Calculated properties

r²SCAN, initial state alone predicts that NSnZr2 in P6_3/mmc, hexagonal (element: N) has an average nitrogen 1s XPS binding energy (initial-state estimate) of 397.66 eV and an initial-state ΔEB of N 1s (max − min over sites) of 0.00 eV.